DFT results

SnPt$_{3}$S$_{3}$Se$_{3}$Te$_{2}$ (Pm) by PBE → density of states within about 0.4 eV of the Fermi energy 0.169 states/eV per atom